DFT results

[r2SCAN meta-GGA] hexagonal TaSi2 (P6_222), unsupported (10-10) film with a thickness of 1.61 nm, made, 23-layer slab, Si-terminated on both sides, outermost Si–Si interlayer spacing 0.66 Å before relaxation, transport along [0001] at 300 K (remark: not checked against measurements): ballistic conductance per width = 5.77 G₀/nm, ballistic conductance per cross-sectional area = 0.277 ×10¹⁵ S/m², ratio to the bulk's ballistic conductance per area = 0.832, ratio to the bulk's conductivity (at the same constant relaxation time) = 0.276
[PBEsol on rescaled r2SCAN geometries] cubic Au (Fm-3m), unsupported (111) film with a thickness of 0.71 nm, made, 3 atomic layers thick, top surface covered by an ordered oxygen overlayer at 6.8 atoms nm⁻², T = 300 K, current ∥ [10-1] (remark: not checked against measurements; partly reconstructed from the ideal cut): ballistic conductance per width (Fermi level shifted by -0.2 eV) = 4.49 G₀/nm, ballistic conductance per width (Fermi level shifted by -0.1 eV) = 4.74 G₀/nm, ballistic conductance per width (Fermi level shifted by +0.1 eV) = 4.50 G₀/nm, ballistic conductance per width (Fermi level shifted by +0.2 eV) = 4.46 G₀/nm
[RPBE on rescaled r2SCAN geometries] tetragonal Al3Ru2 (I4/mmm), unsupported (110) film with a thickness of 1.31 nm, made, 6-monolayer film, J ∥ [1-10], 300 K (remark: not checked against measurements): ballistic conductance per width (Fermi level shifted by -0.2 eV) = 9.12 G₀/nm, ballistic conductance per width (Fermi level shifted by -0.1 eV) = 8.09 G₀/nm, ballistic conductance per width (Fermi level shifted by +0.1 eV) = 6.68 G₀/nm, ballistic conductance per width (Fermi level shifted by +0.2 eV) = 5.26 G₀/nm
[PBEsol on rescaled r2SCAN geometries] cubic CoSi (P2_13), unsupported (110) film with a thickness of 0.62 nm, made, 12 atomic planes, Si termination top and bottom (cut 0.58 Å above the next Co/Si plane), top face with an ordered O layer of 3.7 nm⁻², 300 K, I ∥ [001] (remark: not checked against measurements; functionals differ widely on its moments): ballistic conductance per width (Fermi level shifted by -0.2 eV) = 2.26 G₀/nm, ballistic conductance per width (Fermi level shifted by -0.1 eV) = 2.83 G₀/nm, ballistic conductance per width (Fermi level shifted by +0.1 eV) = 2.31 G₀/nm, ballistic conductance per width (Fermi level shifted by +0.2 eV) = 2.56 G₀/nm
[r2SCAN meta-GGA] OsAl (Pm-3m), free-standing 1.12 nm thick (111) film, 13 atomic layers, both faces Al-terminated, 300 K, current along [1-21] (remark: not checked against measurements): ballistic conductance per width = 11.3 G₀/nm, ballistic conductance per cross-sectional area = 0.777 ×10¹⁵ S/m², ratio to the bulk's ballistic conductance per area = 0.569, ratio to the bulk's conductivity (at the same constant relaxation time) = 0.300
[PBEsol on rescaled r2SCAN geometries] hexagonal IrAl3 (P6_3/mmc), unsupported (10-10) film with a thickness of 1.2 nm, made, 10 atomic layers thick, Al-terminated top and bottom, current in the [1-210] direction at 300 K (remark: not checked against measurements; partly reconstructed from the ideal cut): ballistic conductance per width (Fermi level shifted by -0.2 eV) = 5.42 G₀/nm, ballistic conductance per width (Fermi level shifted by -0.1 eV) = 5.58 G₀/nm, ballistic conductance per width (Fermi level shifted by +0.1 eV) = 5.71 G₀/nm, ballistic conductance per width (Fermi level shifted by +0.2 eV) = 5.48 G₀/nm
[PBEsol on rescaled r2SCAN geometries] cubic AlSc (Pm-3m), unsupported (110) film with a thickness of 1.19 nm, made, 5-monolayer film, J ∥ [1-10], 300 K (remark: not checked against measurements): ballistic conductance per width = 5.57 G₀/nm, ballistic conductance per cross-sectional area = 0.365 ×10¹⁵ S/m², ratio to the bulk's ballistic conductance per area = 0.957, ratio to the bulk's conductivity (at the same constant relaxation time) = 0.696
[r2SCAN meta-GGA] cubic Ir (Fm-3m), unsupported (110) film with a thickness of 3.95 nm, made, 29-monolayer film, J ∥ [001], 300 K (remark: not checked against measurements; a lower magnetic state may have been missed): ballistic conductance per width (Fermi level shifted by -0.2 eV) = 62.8 G₀/nm, ballistic conductance per width (Fermi level shifted by -0.1 eV) = 65.3 G₀/nm, ballistic conductance per width (Fermi level shifted by +0.1 eV) = 69.3 G₀/nm, ballistic conductance per width (Fermi level shifted by +0.2 eV) = 72.0 G₀/nm
[r2SCAN meta-GGA] cubic ScAl2 (Fd-3m), unsupported (110) film with a thickness of 0.36 nm, made, 3 atomic layers thick, Al-terminated top and bottom, current in the [1-10] direction at 300 K (remark: not checked against measurements; magnetic here, unlike the bulk, perhaps spuriously): ballistic conductance per width = 2.82 G₀/nm, ballistic conductance per cross-sectional area = 0.612 ×10¹⁵ S/m², ratio to the bulk's ballistic conductance per area = 1.13, ratio to the bulk's conductivity (at the same constant relaxation time) = 1.24, share of the ballistic conductance in the majority spin channel = 52 %
[PBEsol on rescaled r2SCAN geometries] W2N (I41/amd), free-standing 0.39 nm thick (001) film, 6 atomic layers, both faces W-terminated and cut 0.14 Å above the next N layer, 300 K, current along the more conductive in-plane <100> axis (remark: not checked against measurements): ballistic conductance per width = 4.60 G₀/nm, ballistic conductance per cross-sectional area = 0.911 ×10¹⁵ S/m², ratio to the bulk's ballistic conductance per area = 0.994, ratio to the bulk's conductivity (at the same constant relaxation time) = 1.24
[PBEsol on rescaled r2SCAN geometries] Ta2Si (I4/mcm), free-standing 0.41 nm thick (100) film, 4 atomic layers, both faces Si-terminated, 300 K, current along [001] (remark: not checked against measurements): ballistic conductance per width (Fermi level shifted by -0.2 eV) = 4.96 G₀/nm, ballistic conductance per width (Fermi level shifted by -0.1 eV) = 4.87 G₀/nm, ballistic conductance per width (Fermi level shifted by +0.1 eV) = 4.03 G₀/nm, ballistic conductance per width (Fermi level shifted by +0.2 eV) = 4.20 G₀/nm
[PBEsol on rescaled r2SCAN geometries] Pt2Si (I4/mmm), free-standing 0.41 nm thick (112) film, 2 atomic layers, 300 K, current along [1-10] (remark: not checked against measurements): ballistic conductance per width = 3.50 G₀/nm, ballistic conductance per cross-sectional area = 0.668 ×10¹⁵ S/m², ratio to the bulk's ballistic conductance per area = 1.23, ratio to the bulk's conductivity (at the same constant relaxation time) = 0.693
[PBEsol on rescaled r2SCAN geometries] cubic Al2Au (Fm-3m), unsupported (111) film with a thickness of 3.12 nm, made, 27-atomic-layer slab, both surfaces Al-terminated, unrelaxed spacing of 0.87 Å to the subsurface Au layer, T = 300 K, transport along [1-21] (remark: not checked against measurements): ballistic conductance per width = 25.3 G₀/nm, ballistic conductance per cross-sectional area = 0.629 ×10¹⁵ S/m², ratio to the bulk's ballistic conductance per area = 0.843, ratio to the bulk's conductivity (at the same constant relaxation time) = 0.637
[PBEsol on rescaled r2SCAN geometries] orthorhombic TiSi2 (Fddd), unsupported (111) film with a thickness of 1.24 nm, made, a the shortest and c the longest lattice parameter, 20-atomic-layer film, Si-terminated top and bottom by a cut 0.28 Å above the next Si layer, F coverage of 4.4 atoms/nm² as an ordered layer on the top face, temperature 300 K, transport direction [10-1] (remark: not checked against measurements): ballistic conductance per width (Fermi level shifted by -0.2 eV) = 6.03 G₀/nm, ballistic conductance per width (Fermi level shifted by -0.1 eV) = 5.84 G₀/nm, ballistic conductance per width (Fermi level shifted by +0.1 eV) = 5.80 G₀/nm, ballistic conductance per width (Fermi level shifted by +0.2 eV) = 5.71 G₀/nm
[r2SCAN meta-GGA] Os2Al3 (I4/mmm), free-standing 1.32 nm thick (110) film, 6 atomic layers, 300 K, current along [1-1-1] (remark: not checked against measurements): ballistic conductance per width (Fermi level shifted by -0.2 eV) = 7.77 G₀/nm, ballistic conductance per width (Fermi level shifted by -0.1 eV) = 7.86 G₀/nm, ballistic conductance per width (Fermi level shifted by +0.1 eV) = 5.74 G₀/nm, ballistic conductance per width (Fermi level shifted by +0.2 eV) = 5.25 G₀/nm